r²SCAN predicts that the (110) surface of Be11PtSe12 [Fdd2] has an ionization energy of 5.6 eV.
r²SCAN gives the (103) Na₃Sr₂TaO₆ surface [#70] an ionization energy of 4.0 eV.